DFT results

At the HSE06 ΔSCF on r²SCAN+rVV10 geometries level, a surface O atom (bonded to H and 2 La; accepting an H bond from O; 0.2 Å above the adsorbate-free surface's top heavy atom) beside the adsorbed product of the step O-Ta(NMe2)4* + H2O → O-Ta(NMe2)3(OH)* + HNMe2 (earlier: Ta(NMe2)5 binds at O-H and loses NMe2 as HNMe2) on (0001) face of hexagonal-phase La2O3 after hydroxylation, with OH at an areal density of 10.0 nm⁻² (surface coverage 0.83 nm⁻²) (remark: its lab check passed, but had no case like this; one of several forms of this termination; the surface is metastable, as it has a lower form; the product may have lower forms; a little less sure, as it converged slowly) shows a BE(O 1s) relative to E_vac of the surface prior to adsorption (single-line experimental calibration) of 534.40 eV.

At the r²SCAN ΔSCF on r²SCAN+rVV10 geometries level, an O atom (bonded to C and Si of the surface) of reacted atomic O (turned into CH3O (with CH3 from the slab, on Si)) on amorphous SiO2 (OSiMe3: 2.1 nm⁻², OH: 2.1 nm⁻²) (surface coverage 0.69 nm⁻²) (remark: its lab check passed, but had no case like this; one small patch, and a learned potential made the glass; the surface is metastable, as it has a lower form; other products may be lower) shows a BE(O 1s) relative to E_vac of the surface prior to adsorption (single-line experimental calibration) of 536.97 eV, an O 1s relative binding energy (substrate line set to zero) of -0.62 eV, an O 1s initial-state shift vs. the substrate line of -0.84 eV and an O 1s XPS shift due to final-state effects, measured from the substrate's own peak of 0.22 eV.

According to HSE06 ΔSCF on r²SCAN+rVV10 geometries, a surface O atom (bonded to H and Si, and to Ga of the adsorbate; accepting an H bond from N, donating an H bond to N; 0.1 Å below the adsorbate-free surface's top heavy atom) beside intact adsorbed GaMe3 on β-Si3N4(0001) (6.0 OH/nm², 6.0 NH/nm²) (surface coverage 0.67 nm⁻²) (remark: its lab check passed, but had no case like this; the surface is metastable, as it has a lower form) has a BE(O 1s) relative to E_vac of the surface prior to adsorption (single-line experimental calibration) of 538.08 eV.

At the HSE06 ΔSCF on r²SCAN+rVV10 geometries level, a surface O atom (bonded to H and Si, and to In of the adsorbate; donating an H bond to N; 1.0 Å below the adsorbate-free surface's top heavy atom) beside intact adsorbed InMe3 on amorphous Si2N2O with 1.7 NH2, 3.4 OH and 3.4 NH per nm² (coverage 0.85 per nm²) (remark: its lab check passed, but had no case like this; one small patch, and a learned potential made the glass; the surface is metastable, as it has a lower form) shows a BE(O 1s) relative to E_vac of the surface prior to adsorption (single-line experimental calibration) of 537.23 eV and an O 1s relative binding energy (substrate line set to zero) of 0.91 eV.

At the RPBE ΔSCF on r²SCAN+rVV10 geometries level, an O atom (in CO; bonded to C) of the adsorbed product of the step W(CO)6 → W(CO)5* + CO* on clean Pt(111) (surface coverage 0.94 nm⁻²) (remark: its lab check passed, but had no case like this; the program warned about the relaxation's electronic state; the product may have lower forms) shows an O 1s core-level binding energy relative to EF (calibrated against one experimental peak) of 530.34 eV.

According to HSE06 ΔSCF on r²SCAN+rVV10 geometries, an O atom (in a molecule with no bond to the surface; bonded to C; one of 6 alike) of intact adsorbed Mo(CO)6 on amorphous InGaZnO4 surface at a coverage of 6.9 OH per nm² (surface coverage 0.86 nm⁻²) (remark: its lab check passed, but had no case like this; one small patch, and a learned potential made the glass; the surface is metastable, as it has a lower form) has a BE(O 1s) relative to E_vac of the surface prior to adsorption (single-line experimental calibration) of 538.74 eV and an O 1s relative binding energy (substrate line set to zero) of 4.21 eV.

According to PBEsol ΔSCF on r²SCAN+rVV10 geometries, a surface O atom (bonded to 3 Hf; 3.3 Å below the adsorbate-free surface's top heavy atom; one of 2 alike) beside intact adsorbed Zr(NMe2)4 on fluorinated m-HfO2(-111) at a coverage of 18.3 F atoms nm⁻² (surface coverage 0.76 nm⁻²) (remark: its lab check passed, but had no case like this; the surface is metastable, as it has a lower form; a bond of the surface opens) has a BE(O 1s) relative to E_vac of the surface prior to adsorption (single-line experimental calibration) of 537.47 eV and an O 1s relative binding energy (substrate line set to zero) of -0.36 eV.

According to PBEsol ΔSCF on r²SCAN+rVV10 geometries, an O atom (bonded to C, and to Zn of the surface) of intact adsorbed HCOOH on wurtzite ZnO(10-10) bearing 11.9 F per nm² after fluorination (surface coverage 0.75 nm⁻²) (remark: its lab check passed, but had no case like this; the surface is metastable, as it has a lower form; at best metastable, as a reacted form is lower) has a BE(O 1s) relative to E_vac of the surface prior to adsorption (single-line experimental calibration) of 539.09 eV and an O 1s relative binding energy (substrate line set to zero) of 1.90 eV.

According to r²SCAN ΔSCF on r²SCAN+rVV10 geometries, a surface O atom (bonded to 2 Al, and to Ni of the adsorbate; accepting an H bond from O; 0.1 Å below the adsorbate-free surface's top heavy atom) beside the adsorbed product of the step O-H* + NiCp2 → O-Ni(C5H5)* + CpH on surface-hydroxylated (0001) α-Al2O3 (areal density of bridging OH = 15.3 nm⁻²) (surface coverage 0.73 nm⁻²) (remark: its lab check passed, but had no case like this; the product may have lower forms) has a BE(O 1s) relative to E_vac of the surface prior to adsorption (single-line experimental calibration) of 532.89 eV, an O 1s relative binding energy (substrate line set to zero) of -1.35 eV, an O 1s initial-state shift vs. the substrate line of -1.25 eV and an O 1s XPS shift due to final-state effects, measured from the substrate's own peak of -0.10 eV.

According to r²SCAN ΔSCF on r²SCAN+rVV10 geometries, a surface O atom (bonded to H, and to Si of the adsorbate; donating an H bond to O; 1.5 Å above the adsorbate-free surface's top heavy atom) beside reacted SiH2 (turned into H3OSi (with OH from the slab, on Si)) on Si(100)-(2×1), with one OH and one H on each dimer, and every OH on the same side of the row (coverage 0.85 per nm²) (remark: its lab check passed, but had no case like this; the surface is metastable, as it has a lower form; other products may be lower) has a BE(O 1s) relative to E_vac of the surface prior to adsorption (single-line experimental calibration) of 536.27 eV.

At the r²SCAN ΔSCF on r²SCAN+rVV10 geometries level, a surface O atom (bonded to 2 Ti, and to C of the adsorbate; 0.2 Å above the adsorbate-free surface's top heavy atom) beside intact adsorbed hexafluoroacetylacetone (enol) on clean anatase TiO2(101) (surface coverage 0.86 nm⁻²) (remark: its lab check passed, but had no case like this; at best metastable, as a reacted form is lower) shows a BE(O 1s) relative to E_vac of the surface prior to adsorption (single-line experimental calibration) of 536.96 eV, an O 1s relative binding energy (substrate line set to zero) of 1.37 eV, an O 1s initial-state shift vs. the substrate line of 0.56 eV and an O 1s XPS shift due to final-state effects, measured from the substrate's own peak of 0.81 eV.

According to PBEsol ΔSCF on r²SCAN+rVV10 geometries, an O atom (bonded to H and Si, and to Ru of the surface; donating an H bond to O) of intact adsorbed SiMe3(OH) on 0.25 ML O(hcp)/Ru(0001)-(2×2) (surface coverage 0.99 nm⁻²) (remark: its lab check passed, but had no case like this) has an O 1s core-level binding energy relative to EF (calibrated against one experimental peak) of 532.32 eV.